Calculated properties

crystal	symmetry	theory	ρ [g/cc]	energy relative to the most stable decomposition products [meV per atom]	cohesive energy Ec [eV/atom]
InSiS3	No. 1	r2SCAN	3.25	27	3.90